Computed values

[PET-OMat-S (machine-learned potential)] trigonal Ti2CN [P3m1, no. 156], Mo_Ti (site 1 of 6), 1 of 24 replaced: substitutional energy = 2.3 eV
[HSE] InGa3P3Sb [Pmm2], Ge substituting for Sb, 1 in 4: substitutional energy = 0.3 eV
[HISS] orthorhombic La3B4 [Immm, no. 71], (100) surface plane, 4.8 Å thin film: electron work function = 2.5 eV
[r²SCAN] monoclinic Al5In2As7 [Cm, no. 8], Si_Al (site 2 of 5), 1 of 15 replaced (remark: doubtful): substitutional energy = 2.1 eV